Simulation summary

| Compound | System | Functional | Remark | Initial-state O 1s binding energy relative to the average for oxygen in the defect-free film [eV] | Change in the atom's initial-state O 1s binding energy on introducing the defect [eV] |
|---|---|---|---|---|---|
| amorphous InGaZnO4 of low density (4.75 g/cm³) | O atom (bonded to 1 In, 1 Ga and 1 Zn; 2.16 Å from the defect) at interstitial H (charge +1; as a hydroxyl; nearest metals Ga at 2.4 Å, Zn at 2.5 Å, Zn at 2.7 Å, Zn at 2.7 Å and Zn at 3.2 Å) | r²SCAN | not checked against measurements; a learned potential made the glass; without the cell's charged background, about 0.2 eV higher per unit of positive charge; with the core hole its sign may differ | -0.04 | 0.30 |